{"formula": "ZnSe (F-43m) with Cl on 3.12% of the Se sites (6.9×10²⁰ cm⁻³)", "case": "periodic array of neutral dopants, at the undoped r2SCAN lattice, no spin-orbit coupling", "xc": "HSE06 on r²SCAN geometries", "remark": "not checked against measurements", "band velocity at E_F normalised to the undoped value after correction for band folding by the dopant array": 0.99, "unfolded-band spectral weight at k_F [%]": 92, "Cl contribution to the band at the Fermi level [%]": 2.9, "contribution of the replaced host atom to the band at the Fermi surface before doping [%]": 1.8}
{"formula": "Si", "case": "defect pair of substitutional sulfur and a nickel interstitial (S_Si–Ni_i), charge +1, spin 1/2, about C1 symmetry, nucleus: Ni with 1 S at 2.22 Å and 5 Si at 2.28 to 2.57 Å, part of the defect and with the most spin", "xc": "DD-PBE0 on HSE06 geometries", "remark": "transition-metal guests' couplings missed their lab check; the orbital term is left out, and may be large", "dipolar hyperfine parameter T for ⁶¹Ni (A_∥ = A_iso + 2T) [MHz]": 13.0}